Computed values

The band of the Si-O stretch of O bonded to Ga and Si (mixed with the Ga-O stretch of O bonded to Ga and Si; one mode per cell) at the reacting site before the step Ga-O-H* + HfCl4 → Ga-O-HfCl3* + HCl (earlier: GaMe3 binds at O-H and loses Me as CH4, then H2O replaces the grafted group's Me with OH, releasing CH4 (twice)) on low-cristobalite SiO2(101) (single-silanol coverage: 4.9 nm⁻²) (1.6 nm² cell) was studied in DFT-PBEsol (remark: not checked against measurements; another conformer than in r2SCAN+rVV10), where its integrated IR absorption intensity per cell, polarised along the surface normal equals 160 km/mol.